Simulation summary

According to r²SCAN+SOC, Bi2SnIn2 (C2/m, No. 12) (remark: doubtful) has a density of states N(E) averaged over approximately EF ± 0.2 eV of 0.459 states/eV per atom.